AlH3(NMe3) adsorbed on α-cristobalite SiO2(101) with 4.9 single silanols per nm², coverage 0.61 per nm², intact; r²SCAN+rVV10 (remark: this method missed its lab check); adsorption energy E_ads (negative = exothermic) -0.87 eV